Calculated properties

Crystal  Case  Method  Remark  Core-level O 1s binding energy (from the vacuum level of the adsorbate-free surface, calibrated to one measured line) [eV]  Core-level O 1s binding-energy shift (relative to the substrate's own line) [eV]
hydroxylated wurtzite ZnO(0001), with 5.6 bridging OH per nm²  surface O atom (bonded to H and 2 Zn; accepting an H bond from O; 0.2 Å above the adsorbate-free surface's top heavy atom) beside intact adsorbed SiF4, coverage 0.92 per nm²  PBEsol ΔSCF on r2SCAN+rVV10 geometries  its lab check passed, but had no case like this; the slab has an unscreened polarization field; the slab's own field lowers the top's lines by roughly 0.2 eV against the substrate's; a bond of the surface opens  534.74  1.22